Calculated properties

hybrid DFT (HSE06) gives the (110) surface of SrScAgSSe2 (Cmcm) (3.8 Å film) a computed energy band gap of 1.95 eV.